Simulation summary

formula; space group; system; functional; remark; result
HZO (HfZrO4); P-4m2, #115; ε_biax = -1% in the (001) plane; DFT-PBE; -; "energy relative to the unstrained cell 4.239 meV/atom; mean in-plane stress, positive in tension -5.656 GPa"
bismuth tellurochloride (BiTeCl); P6_3mc, #186; ε_biax = +1.6% in the (0001) plane; r2SCAN+D3(BJ); -; "energy relative to the unstrained cell 2.459 meV/atom; mean in-plane stress, positive in tension 0.862 GPa"
C15 ZrMo2; -; ε_biax = +0.8% in the (001) plane; PET-OMat-S (machine-learned potential); -; "energy relative to the unstrained cell 1.607 meV/atom; mean in-plane stress, positive in tension 1.723 GPa"
Y2ScIn3N6; C2, #5; uniaxial strain ∥ [001]: +2.4%; DFT-PBEsol; -; "energy relative to the unstrained cell 5.811 meV/atom; uniaxial stress, positive in tension 5.995 GPa"
CrTiCN; Cm; +2.4% uniaxial strain along [010]; PET-OMat-S (machine-learned potential); -; "energy relative to the unstrained cell 5.050 meV/atom; uniaxial stress, positive in tension 7.578 GPa"
NaMnH3; Pm-3m, #221; (111) plane strained biaxially by +1.5%, remaining dimensions unchanged; DFT-PBE; "not the ground state; doubtful: it includes the strain energy of another functional's geometry"; energy relative to the unstrained cell -2.605 meV/atom
HgZnTe2; P-4m2; -4.5% uniaxial strain along [001]; DFT-PBEsol; -; "energy relative to the unstrained cell 5.829 meV/atom; uniaxial stress, positive in tension -1.200 GPa"
monoclinic zirconia; -; ε_biax = -1.5% in the (001) plane; DFT-PBE; -; "energy relative to the unstrained cell 6.480 meV/atom; mean in-plane stress, positive in tension -5.567 GPa"
SnGe2SiO8; Imm2, #44; (100) plane strained biaxially by +3%, remaining dimensions unchanged; rigid-ion Morse (force field); -; "energy relative to the unstrained cell 25.71 meV/atom; mean in-plane stress, positive in tension 11.94 GPa"
Cu2PdSn; P2_1/m, #11; ε_biax = -0.5% in the (001) plane; PET-OMAD-S (machine-learned potential); -; "energy relative to the unstrained cell 0.324 meV/atom; mean in-plane stress, positive in tension -0.703 GPa"
cinnabar mercury telluride; -; ε_biax = +0.75% in the (0001) plane; DFT-PBE; -; "energy relative to the unstrained cell 0.044 meV/atom; mean in-plane stress, positive in tension 0.156 GPa"
Mg3CdO4; Pm-3m, #221; ε_biax = +1% in the (001) plane; BLYP; -; "energy relative to the unstrained cell 1.489 meV/atom; mean in-plane stress, positive in tension 2.162 GPa"
BaSrZr2O6; P4/mmm, #123; (001) plane strained biaxially by +1.5%, remaining dimensions unchanged; DFT-PBEsol; -; "energy relative to the unstrained cell 7.695 meV/atom; mean in-plane stress, positive in tension 5.647 GPa"
In5PAs4; I-4, #82; ε_biax = +2% in the (001) plane; r2SCAN+D3(BJ)-ATM; -; "energy relative to the unstrained cell 5.412 meV/atom; mean in-plane stress, positive in tension 1.540 GPa"
TiMo5; P4/mmm; +2% uniaxial strain along [100]; EAM (force field); -; "energy relative to the unstrained cell 5.782 meV/atom; uniaxial stress, positive in tension 5.761 GPa"
ScInN2; R-3m, #166; ε_biax = -2% in the (10-10) plane; MACE-MPA-0 (machine-learned potential); -; "energy relative to the unstrained cell 10.30 meV/atom; mean in-plane stress, positive in tension -7.130 GPa"
CaCdZnO3; P3m1, #156; ε_biax = -4.5% in the (0001) plane; SevenNet-l3i5 (machine-learned potential); -; "energy relative to the unstrained cell 25.01 meV/atom; mean in-plane stress, positive in tension -5.966 GPa"
ZrTaNbN3; Imm2, #44; (001) plane strained biaxially by +2.4%, remaining dimensions unchanged; PET-OMAD-S (machine-learned potential); -; "energy relative to the unstrained cell 22.96 meV/atom; mean in-plane stress, positive in tension 13.49 GPa"
Y2Sc2InN5; I4mm, #107; (001) plane strained biaxially by +2%, remaining dimensions unchanged; DFT-PBE; -; "energy relative to the unstrained cell 12.32 meV/atom; mean in-plane stress, positive in tension 6.883 GPa"
10H-zinc sulfide; -; ε_biax = +0.8% in the (0001) plane; MACE-MPA-0 (machine-learned potential); -; "energy relative to the unstrained cell 1.194 meV/atom; mean in-plane stress, positive in tension 1.162 GPa"
TiOsP; P-62m; -1% biaxial strain in the (10-10) plane; PET-OMat-S (machine-learned potential); -; "energy relative to the unstrained cell 3.693 meV/atom; mean in-plane stress, positive in tension -4.221 GPa"
Ga5As3Sb2; R3m, #160; ε_biax = +0.5% in the (0001) plane; DFT-PBE; -; "energy relative to the unstrained cell 0.401 meV/atom; mean in-plane stress, positive in tension 0.575 GPa"
cesium peroxide (CsO); Immm, #71; ε_biax = +1% in the (100) plane; vdW-DF-C09; -; "energy relative to the unstrained cell 0.917 meV/atom; mean in-plane stress, positive in tension 0.617 GPa"
Si11C; Pm, #6; (001) plane strained biaxially by +1%, remaining dimensions unchanged; Tersoff (force field); -; "energy relative to the unstrained cell 2.750 meV/atom; mean in-plane stress, positive in tension 2.459 GPa"